DFT results

orthorhombic Al2Mo3O12, Mo-site Mn, site 8d at 0.15 0.1 0.38 by r²SCAN with HSE06 band edges -> transition level above valence band (+1/0) 2.04 eV, transition level below conduction band (+1/0) 3.25 eV
AgIrAsO6 in P-31c by r2SCAN meta-GGA -> field gradient Vzz (Ir) 5.54 ×10²¹ V/m², field gradient's asymmetry (Ir) 0.59, quadrupole coupling size (Ir) 109 MHz, highest NQR line (Ir) 57.7 MHz